First-principles data

monoclinic WPt₂Ni₂ (#12)
functional: DFT (LDA)
N(E) within ~0.2 eV of EF: 0.776 states/eV per atom

orthorhombic WTiRuNi (#47)
functional: optPBE-vdW
N(E) within ~0.2 eV of EF: 0.977 states/eV per atom
Fermi-surface average of vF: 4.018 10⁵ m/s

rhombohedral Ti₄Mo (#166)
functional: DFT-r2SCAN
N(E) within ~0.2 eV of EF: 0.976 states/eV per atom
direction-averaged Drude plasma frequency: 3.475 eV
in-plane Drude plasma frequency: 3.391 eV
ħω_p,c: 3.638 eV
directionally averaged resistivity–mean free path product: 13.92 10⁻¹⁶ Ω m²
ρ0λ within the basal plane: 13.74 10⁻¹⁶ Ω m²

orthorhombic Cr₅Pb (#65), lattice parameters set to V₅Pb values
functional: DFT-PBEsol
remark: doubtful
N(E) within ~0.2 eV of EF: 0.921 states/eV per atom
spin polarization ratio near the Fermi energy: -48.57 %
maximum site-projected spin moment: 2.029 Bohr magnetons

PtAu5 (Cmmm), -2.4% biaxial strain in the (100) plane
functional: DFT-PBEsol
N(E) within ~0.2 eV of EF: 0.291 states/eV per atom
strain energy: 9.936 meV/atom
mean in-plane stress (negative in compression): -4.567 GPa

tetragonal Sc₄Zr₂Bi₂ON (#139)
functional: DFT-PBEsol
N(E) within ~0.2 eV of EF: 0.874 states/eV per atom

tetragonal Fe₄Cu₅ (#139)
functional: DFT-PBEsol
N(E) within ~0.2 eV of EF: 0.639 states/eV per atom
spin polarization ratio near the Fermi energy: -42.93 %
GH: 47.69 GPa
E_VRH: 131.1 GPa
elastic stiffness constant C11: 228.9 GPa
elastic stiffness constant C12: 124.1 GPa

hexagonal AuGaSSe (#186), lattice parameters set to InGaSSe values
functional: r2SCAN+D3(BJ)-ATM
N(E) within ~0.2 eV of EF: 0.603 states/eV per atom

orthorhombic Ag₃Al (#25), lattice parameters set to Ag₃In values
functional: DFT-PBEsol
remark: doubtful: the k-mesh, or the interpolation on it, may be too coarse
N(E) within ~0.2 eV of EF: 0.310 states/eV per atom

tetragonal BaAg₂GaGe (#119)
functional: LDA+SOC
N(E) within ~0.2 eV of EF: 0.541 states/eV per atom

VNi2 (Immm), on the lattice of MoNi2
functional: vdW-DF-C09
N(E) within ~0.2 eV of EF: 0.967 states/eV per atom
Fermi-surface average of vF: 3.128 10⁵ m/s

rhombohedral CSi₇ (#146)
functional: DFT-PBEsol
remark: doubtful: the cells may differ in a second way, such as a distortion that only some of them made, so their differences needn't come from the stated change
N(E) within ~0.2 eV of EF: 0.229 states/eV per atom
GH: 41.40 GPa
E_VRH: 99.06 GPa
elastic stiffness constant C11: 187.9 GPa
elastic stiffness constant C12: 55.68 GPa
elastic stiffness constant C13: 43.64 GPa